DFT results

fluorine-terminated m-HfO2(001) with a bridging F density of 7.6 nm⁻², surface Hf atom (bonded to 4 O and 2 F, and to N of the adsorbate; 1.0 Å below the adsorbate-free surface's top heavy atom) beside intact adsorbed NH3, coverage 0.95 × 10¹⁴ cm⁻² / r2SCAN on r2SCAN+rVV10 geometries (remark: one of several forms of this termination; the surface is metastable, as it has a lower form) / Bader charge on Hf in the ground state: 2.65 e / Bader atomic charge q(Hf) in the core-hole final state, hole charge counted: 2.81 e